- Ba3RhTaO7 (barium rhodium tantalum oxide) [I4mm, #107]: DFT-r2SCAN (remark: doubtful) electronic DOS in a window of about ±0.4 eV centered on the Fermi energy 0.129 states/eV per atom
- Fe2BaP2I2 [Immm, #71], FM ordering: DFT-PBEsol electronic DOS in a window of about ±0.4 eV centered on the Fermi energy 0.560 states/eV per atom, spin polarization around the Fermi energy -12.85 %, highest spin magnetic moment among all atomic sites 1.209 μB